With r2SCANh, we obtain for Hg8O16TiZn7 in C2/m a formation energy of -1.06 eV per atom.